Simulation summary

r2SCAN+rVV10 predicts that Sc₆Ca₂SrO₁₂ (P3̄) has an electrons' distance to the next band at their edge of 0.89 eV, a holes' least distance to the next band, among the states near their edge of 0.00 eV, a hole mass in the lightest direction of 2.66 mₑ, a hole mass in the heaviest direction of 4.64 mₑ, a distance from the holes' edge to the other spin's of 0.00 eV and a holes' distance to the next band at their edge of 0.00 eV. r2SCAN predicts that Nb3N (Pnma) has a shear modulus of 99 GPa and a Young's modulus of 256 GPa. r2SCAN gives the (2 3 0) face of MgAg₂SiSe₄ (Pc) (remark: perhaps lowered by a distortion) a surface energy of 0.33 J/m2. r2SCAN+rVV10 gives MgAg₂GeS₄ (Pc) a magnetic moment of 0.00 μB/atom. the study of adsorption in HSE06+D4 (starting from r2SCAN+rVV10's structures) gives the (010) surface of Mg2HgTe3 (Cc) an adsorption energy of O by HSE06+D4 of 0.89 eV, an adsorption energy of S by HSE06+D4 of 0.15 eV and an adsorption energy of O less that of S by HSE06+D4 of 0.742 eV. r2SCAN+rVV10 predicts that CdAg₂GeS₄ (Pc) has a density of 4.84 g/cm³, an energy above competing phases of -11 meV/atom and a cohesive energy of 3.44 eV/atom. In experiments on CdAg2GeS4 (orthorhombic), the density is 4.8334 g/cm³ (calculated from X-ray cell). r2SCAN predicts that the (10-11) surface of LaMo6Se8 (R-3) has a work function of 4.53 eV. r2SCAN+rVV10 gives Bi₃Se₂Br (Cmmm) a density of 8.22 g/cm³, an energy above competing phases of 251 meV/atom, a cohesive energy of 2.61 eV/atom and a states at Fermi level of 0.38 per eV per atom. r2SCAN gives the (110) surface of SrGdRh4 (F-43m) a work function of 3.40 eV. r2SCAN predicts that Ni₄VGe (C2/m) (remark: the magnetic order is undecided) has a largest atomic moment of 0.29 μB, a magnetisation of 0.00 T, a size of the spin polarisation at Fermi level of 0.00 % and a lead of parallel spins over the best other order of -4 meV per magnetic atom. r2SCAN predicts that Hf₃MgN₄ (I4/mmm) has a bulk modulus of 255 GPa. HSE06 predicts that Mg₂TeO₅ (C2/c) has a calculated least direct gap of 4.62 eV. r2SCAN predicts that Hf4FeBi2 (I4/mcm) has a volume of 22.6 Å³/atom. an optimally tuned hybrid with spin-orbit coupling predicts that chalcopyrite SnCdP₂ has a calculated band gap of 1.08 eV. When it is measured, the band gap is 1.23 eV (77 K, direct, A transition, photoluminescence). r2SCAN gives LuPt2Si2 (I4/mmm) a formation energy of -1.02 eV/atom. r2SCAN gives the (110) surface of Sr5W3O14 (Cc) a surface energy of 1.02 J/m2.